Compound  Space group  System  Theory  Remark  Result
SiC  P63mc  Se on Si's site at the stacking fault (4,1) on (0001), 4H polytype, Zhdanov numbers counted towards the Si face, charge 0  r²SCAN (VASP)  not checked against measurements; a lower structure may be missing  segregation energy (on the site nearest the fault plane, negative if bound, from the bulk's cubic site) 0.073 eV; segregation energy (on the lowest site near the fault, negative if bound, from the bulk's cubic site) -0.007 eV
zinc monoxide  P6_3mc, #186  F on O's site at the inversion domain boundary of the type IDB* on (10-10), in the q = +1 charge state  HSE06 on r²SCAN geometries  not checked against measurements  segregation energy (on the site nearest the fault plane, negative if bound) -0.151 eV
elemental ruthenium  P6_3/mmc, #194  Li on Ru's site at the coherent twin boundary on (10-11)  r²SCAN  not checked against measurements  segregation energy (on the tighter site in the fault plane, negative if bound) -0.407 eV
gallium mononitride  P6_3mc, #186  B on Ga's site at the prismatic stacking fault on (11-20), R = 1/2[1-101], q = 0  PBEsol on r²SCAN geometries  not checked against measurements  segregation energy (on the site nearest the fault plane, negative if bound) -0.048 eV; segregation energy (on the lowest site near the fault, negative if bound) -0.271 eV
zirconium  P6_3/mmc, #194  S on Zr's site at the I2 stacking fault on (0001)  r²SCAN  not checked against measurements; the reference site may not be converged; a lower structure may be missing; may be too low, as whole planes slid  segregation energy (on the site nearest the fault plane, negative if bound) -0.346 eV; segregation energy (on the lowest site near the fault, negative if bound) -0.472 eV
RhAl  Pm-3m  Sc on Al's site at the antiphase boundary on (110), with a shift of 1/2[1-11], after sliding sideways from the ideal structure  RPBE on r²SCAN geometries  not checked against measurements  segregation energy (on the site nearest the fault plane, negative if bound) -0.042 eV
Sn in place of one Ir atom 0.8 Å below the Si-terminated IrSi(011) surface  -  axes b < a < c, Sn relaxes off the site  r²SCAN+rVV10 on rescaled rev-vdW-DF2 geometries  the same calculation in rev-vdW-DF2 missed its lab check on pure metals; reference state: a whole plane shifted sideways, so it may depend on the slab's size; reference state: metastable, as a structure with a displaced host atom lies lower  segregation energy (from the like site 3.5 Å deep, negative if this site is favored) -1.66 eV
platinum  Fm-3m, #225  In on Pt's site at the coherent twin boundary on (111)  r²SCAN  not checked against measurements  segregation energy (on the site nearest the fault plane, negative if bound) -0.038 eV; segregation energy (on the lowest site near the fault, negative if bound) -0.069 eV
germanium  Fd-3m, #227  interstitial He at the intrinsic stacking fault on (111), in the q = 0 charge state  PBEsol on rescaled r²SCAN geometries (VASP)  not checked against measurements  segregation energy (on the lowest site in the fault, negative if bound) -0.239 eV
tantalum disilicide  P6_222, #180  Fe on Ta's site at the stacking fault on (0001), 1/6[2-1-10] translation across the fault plane  RPBE on r²SCAN geometries  not checked against measurements; this method finds another magnetic state  segregation energy (on the site nearest the fault plane, negative if bound) 0.385 eV; segregation energy (on the lowest site near the fault, negative if bound) -0.116 eV
elemental silicon  Fd-3m, #227  C on Si's site at the extrinsic stacking fault on (111), in the q = 0 charge state  PBEsol on rescaled r²SCAN geometries (VASP)  not checked against measurements  segregation energy (on the site nearest the fault plane, negative if bound) 0.019 eV; segregation energy (on the lowest site near the fault, negative if bound) 0.000 eV
gallium monophosphide  F-43m, #216  Si on Ga's site at the intrinsic stacking fault on (111), in the q = +1 charge state  r²SCAN (VASP)  not checked against measurements; uncertain by about 0.005 eV from the potential step across the fault  segregation energy (on the site nearest the fault plane, negative if bound, from the side of the polar fault on which the guest's energy is lower) 0.005 eV; segregation energy (on the lowest site near the fault, negative if bound, from the side of the polar fault on which the guest's energy is lower) -0.010 eV